First-principles data

monoclinic ScTi$_3$Be$_2$Si$_4$ [Cm, #8] was studied in DFT (PBEsol), where its ΔE$_f$ equals -0.68 eV/atom.